Computed values

* Zr$_2$SbSe$_2$ [R$\bar{3}$m]: r2SCAN+rVV10 DOS-weighted average of E − E$_F$ over occupied Se 4p states -3.59 eV